1. dissociation of adsorbed CH₃CH₂CH₂CH into adsorbed CH₃CH₂CH₂C and H on Pt(111): optB88-vdW//rev-vdW-DF2 (remark: the same calculation in rev-vdW-DF2 missed its lab check) activation energy from the adsorbed reactant 0.26 eV
2. germanium, (C_Ge–S_Ge) defect complex, at the measured lattice, charge 0, C3v symmetry, local vibrational mode: the highest of 2, 2-fold degenerate: RPBE vibrational wavenumber in the harmonic approximation using a cell with 64 sites and a single k point 685 1/cm
3. elementary step SiH₃N(CH₃)₂* → N(CH₃)₂* + SiH₃* on the Si-terminated C54-TiSi₂(111) slab bearing 8.8 Br per nm², 1.36 nm² cell: RPBE//rev-vdW-DF2 (remark: the layer has a lower arrangement that the search missed; the surface itself rearranges; the layer rearranges into a higher form than its reference, and a lower one may exist; the search may have missed a lower arrangement of the layer; may include a further rebuilding of the surface; the layer is metastable; only an estimate, as no saddle converged; it binds differently on the clean surface; the clean surface's value is doubtful) ETS(covered) − ETS(clean), both relative to the gas phase 3.45 eV
4. Hf₂Si₂O₅N₂ in non-crystalline form, reaction Hf-O + HBr → Hf-Br + H-O of one molecule with one Hf-O bond, at one 2.02 Å bond picked for a low transition state, with the attacked Hf bonded to 3 O and 2 N, and the leaving O to 1 Si and 1 Hf at an angle of 104° to the bond: PBE0-D3(BJ) on r2SCAN+rVV10 geometries (remark: a learned potential made the glass; the attacked bond doesn't fully break) calculated E_LUMO − E_HOMO at Γ for the TS cell 4.97 eV, calculated zone-centre energy gap of the cell at the product geometry 4.93 eV